formula & symmetry & theory & result \\
\hline
cubic Nb3Au & Pm-3n, #223 & r2SCAN+D4 & Nb spin moment 0.13 μ_B \\
GaNb4S8 & F-43m & vdW-DF-cx & Nb spin moment 0.00 μ_B \\
C15 NbCo2 & - & GGA-PBE & Nb spin moment 0.03 μ_B; Co spin moment 0.22 μ_B \\
C14 NbFe2 & - & DFT-LDA & Nb spin moment 0.06 μ_B; Fe spin moment 0.34 μ_B \\
Cr3Si-type triniobium aluminide & - & DFT-LDA & Nb spin moment 0.00 μ_B \\
cubic Laves phase NbCr2 & - & rVV10 & Nb spin moment 0.00 μ_B; Cr spin moment 0.00 μ_B \\
niobium iron antimonide half-Heusler & - & MS2 & Nb spin moment 0.00 μ_B; Fe spin moment 0.00 μ_B \\
hexagonal NbMn2 & P63/mmc, #194 & GGA-PBEsol & Nb spin moment 0.00 μ_B; Mn spin moment 0.32 μ_B \\